First-principles data

According to PBEsol, O₆PbSr₂Ti (P4mm) (+1% uniaxial strain along [100], other dimensions held) has a mean distance to the nearest neighbour of 2.099 Å, a shortest distance from O to its first shell of neighbours of 1.746 Å and a longest distance from O to its first shell of neighbours of 2.109 Å.
According to PBEsol, a sheet of ordered In₀.₅Ga₀.₅S (-1.5% biaxial strain in its plane) has a mean distance to the nearest neighbour of 2.413 Å, a height between the outermost atoms of 4.973 Å, a shortest distance from S to its first shell of neighbours of 2.353 Å and a longest distance from S to its first shell of neighbours of 2.472 Å.
At the PBE level, Al₃Zr (I4/mmm) (on the lattice of TiAl3) shows a mean distance to the nearest neighbour of 2.718 Å and a mean distance from the Zr site to its 12 nearest neighbours of 2.831 Å.
At the PBEsol level, ZrW3Si4 (Pmm2) (+4.5% shear strain between [001] and [010]) shows a mean distance to the nearest neighbour of 2.518 Å, a shortest distance from W to its first shell of neighbours of 2.450 Å and a longest distance from W to its first shell of neighbours of 2.761 Å.
According to r2SCAN+D3(BJ), AlAs₂Cl₂Nb (P2/m) (on the lattice of AlNbAs2Br2) has a mean distance to the nearest neighbour of 2.535 Å and a mean distance from the Cl site to its 3 nearest neighbours of 2.596 Å.
At the r2SCAN level, ClCs (Fm3̄m) (on the lattice of RbCl) shows a mean distance to the nearest neighbour of 3.307 Å and a mean distance from the Cs site to its 6 nearest neighbours of 3.307 Å.
At the PBE level, ordered Sn₀.₂Ge₀.₈ (I4̄m2) (+0.75% shear strain between [100] and [001]) shows a mean distance to the nearest neighbour of 2.560 Å, a shortest distance from Ge to its first shell of neighbours of 2.522 Å and a longest distance from Ge to its first shell of neighbours of 2.656 Å.
According to PBE, a sheet of S₂W (+1.5% uniaxial strain in its plane, at right angles to a shortest lattice vector, other dimensions held) has a mean distance to the nearest neighbour of 2.428 Å, a height between the outermost atoms of 3.479 Å, a shortest distance from W to its first shell of neighbours of 2.404 Å and a longest distance from W to its first shell of neighbours of 2.796 Å.
According to rev-vdW-DF2, ordered Sn₀.₅Ge₀.₅Se₀.₅Te₀.₅ (Pmn2₁) (+2% uniaxial strain along [001], other dimensions held) has a mean distance to the nearest neighbour of 2.768 Å, a shortest distance from Sn to its first shell of neighbours of 2.764 Å and a longest distance from Sn to its first shell of neighbours of 2.846 Å.
At the PBEsol level, ilmenite FeO₃Ti (R3̄) (+2.25% shear strain between [1-100] and [0001]) shows a mean distance to the nearest neighbour of 1.918 Å, a shortest distance from Fe to its first shell of neighbours of 2.014 Å and a longest distance from Fe to its first shell of neighbours of 2.165 Å.
According to PBEsol, a sheet of HfS₂ (+4% uniaxial strain along a shortest lattice vector, other dimensions held) has a mean distance to the nearest neighbour of 2.523 Å, a height between the outermost atoms of 2.822 Å, a shortest distance from Hf to its first shell of neighbours of 2.523 Å and a longest distance from Hf to its first shell of neighbours of 2.552 Å.
According to PBEsol, CsCl-type MnNi (+3% shear strain between [001] and [110]) has a mean distance to the nearest neighbour of 2.449 Å, a shortest distance from Ni to its first shell of neighbours of 2.449 Å and a longest distance from Ni to its first shell of neighbours of 2.519 Å.
According to PBE+D3(BJ), AsHg₃ISe₄ (P6₃mc) (+3.38% shear strain between [1-100] and [11-20]) has a mean distance to the nearest neighbour of 2.594 Å, a shortest distance from Se to its first shell of neighbours of 2.435 Å and a longest distance from Se to its first shell of neighbours of 2.694 Å.
At the PBE level, a sheet of ordered ZrSnTe₁.₅Se₂.₅ shows a mean distance to the nearest neighbour of 2.744 Å, a height between the outermost atoms of 3.803 Å, a lattice constant a of 7.674 Å, a lattice constant b of 13.95 Å and a mean distance from the Sn site to its 6 nearest neighbours of 2.845 Å.
At the PBE level, Ag₂AlLi (P4/mmm) (+1.5% biaxial strain in the (001) plane, other dimensions held) shows a mean distance to the nearest neighbour of 2.778 Å, a shortest distance from Li to its first shell of neighbours of 2.776 Å and a longest distance from Li to its first shell of neighbours of 2.776 Å.
At the PBEsol level, zinc-blende InAs (F-43m) (+2% uniaxial strain along [111], other dimensions held) shows a mean distance to the nearest neighbour of 2.650 Å, a shortest distance from As to its first shell of neighbours of 2.650 Å and a longest distance from As to its first shell of neighbours of 2.667 Å.